Computed values

Task: estimate the r2SCAN+rVV10 result for copper antimony disulfide (001) (Pnma) covered by strontium titanate (100) (Pm-3m).
Answer: work of separation 0.625 J m-2, smallest cross-interface atomic separation 1.93 Å and interfacial dipole shift -1.45 eV

Task: estimate the r2SCAN+rVV10 result for the Ta2AgF12 bilayer (remark: this method failed a lab check: normal stiffness).
Answer: normal stiffness 49.7 GPa/nm

Task: estimate the r2SCAN+rVV10 result for molybdenum diselenide (0001) (P6_3/mmc) covered by potassium bismuth sulfide (10-14) (R-3m).
Answer: work of separation 0.350 J m-2, smallest cross-interface atomic separation 3.46 Å and interfacial dipole shift -0.315 eV

Q: What does r2SCAN+rVV10 give for zirconia(110) (P2_1/c) covered by copper(111) (Fm-3m)?
A: The smallest cross-interface atomic separation is 1.98 Å and the interfacial dipole shift is 1.62 eV.

Task: estimate the r2SCAN+rVV10 with HSE06 band edges result for Fm-3m RbI(100) on Pnna GeAsSe(001).
Answer: valence-band offset (RbI minus GeAsSe) 0.0499 eV and conduction-band offset (RbI minus GeAsSe) 2.38 eV

Task: estimate the r2SCAN+rVV10 result for Bi2TeO6(010) (Cmce) covered by potassium magnesium fluoride (100) (Pm-3m).
Answer: work of separation 1.06 J m-2, smallest cross-interface atomic separation 2.06 Å and interfacial dipole shift -0.881 eV

Q: What does r2SCAN+rVV10 give for silicon nitride (10-10) (P31c) covered by silicon(110) (Fd-3m)?
A: The work of separation is 3.06 J m-2, the smallest cross-interface atomic separation is 1.77 Å and the interfacial dipole shift is -1.13 eV.

Q: What does r2SCAN+rVV10 give for xenon(100) (Fm-3m) covered by tantalum nitride (100) (Fm-3m)?
A: The smallest cross-interface atomic separation is 3.49 Å and the interfacial dipole shift is 0.688 eV.

Task: estimate the HSE06 + SOC result for InAs0.75Sb0.25/In0.125Al0.875Sb on In0.125Al0.875Sb(110) (remark: a layer has next to no gap).
Answer: conduction-band offset (In0.125Al0.875Sb minus InAs0.75Sb0.25) 1.47 eV, valence-band offset (InAs0.75Sb0.25 minus In0.125Al0.875Sb) -0.00440 eV, calculated E_g(InAs0.75Sb0.25) 0.0277 eV and calculated E_g(In0.125Al0.875Sb) 1.49 eV

Task: estimate the HSE06 with r2SCAN's spin-orbit shift result for PtSeS/MoSeTe bilayer.
Answer: calculated E_g(MoSeTe) 1.59 eV and calculated E_g(PtSeS) 2.11 eV

Task: estimate the r2SCAN result for iridium deposited on Ga2AsSb(110).
Answer: areal energy density of the interface 0.785 J m-2

Q: What does r2SCAN+rVV10 with HSE06 band edges give for the silver phosphate (110) (P-43n)/lead zirconate (100) (Pbam) heterointerface?
A: The valence-band offset (Ag3PO4 minus PbZrO3) is -0.544 eV and the conduction-band offset (Ag3PO4 minus PbZrO3) is -2.31 eV.

Task: estimate the an optimally tuned hybrid with spin-orbit coupling result for MgZnIn2N2S2 (Pca21).
Answer: calculated energy band gap 2.19 eV

Q: What does r2SCAN+rVV10 with HSE06 band edges give for the rubidium oxide (110) (Fm-3m)/cesium lead fluoride (110) (Pm-3m) heterointerface?
A: The valence-band offset (Rb2O minus CsPbF3) is 1.27 eV and the conduction-band offset (Rb2O minus CsPbF3) is 1.26 eV.

Q: What does r2SCAN+rVV10 give for trititanium aluminide (10-10) (P6_3/mmc) covered by zirconium nitride (100) (Fm-3m)?
A: The work of separation is 2.74 J m-2, the smallest cross-interface atomic separation is 2.11 Å and the interfacial contact potential is -1.37 eV.

Q: What does r2SCAN give for Zr3In5Te2 (I4/mmm, #139)?
A: The magnetic moment is 0.00 μB/atom.